HSE gives Ti on Hf's site next to interstitial N in monoclinic HfO2 (P21/c) (charge +2, spin 1/2, about C1 symmetry, nucleus: Ti with 7 O at 1.88 to 2.22 Å and 1 N at 2.59 Å, part of the defect, 2.59 Å from the atom with the most spin) (remark: not checked against measurements) an e²qQ/h of ⁴⁷Ti of -34.8 MHz and an electric field gradient asymmetry parameter of 0.79. DD-PBE0 on HSE06 geometries gives the O-Ti pair (ON–TiAl) in wurtzite aluminium nitride (charge 0, spin 1, about Cs symmetry, nucleus: Ti with 3 N at 2.06 to 2.14 Å and 1 O at 2.16 Å, part of the defect and with the most spin) (remark: not checked against measurements) an e²qQ/h of ⁴⁷Ti of -11.5 MHz. PBEsol on HSE06 geometries gives the C-Ti pair (CO–TiZr) in baddeleyite (zirconium(IV) oxide) (charge -1, spin 1/2, on the O site with 4 Zr at a mean 2.21 Å, about C1 symmetry, nucleus: Ti with 6 O at 1.91 to 2.42 Å and 1 C at 1.99 Å, part of the defect, 1.99 Å from the atom with the most spin) (remark: not checked against measurements; this charge is never the stable one) an e²qQ/h of ⁴⁷Ti of -51.4 MHz. PBEsol on HSE06 geometries predicts that the Sc-Ti pair (ScHf–TiHf) in ordered Hf0.5Zr0.5O2 (Pc) (polar orthorhombic phase, Hf and Zr in alternate (001) planes, charge 0, spin 1/2, about C1 symmetry, nucleus: Ti with 7 O at 1.86 to 2.34 Å, part of the defect, 2.16 Å from the atom with the most spin) (remark: not checked against measurements; a lower, rearranged state exists) has an e²qQ/h of ⁴⁷Ti of 32.2 MHz.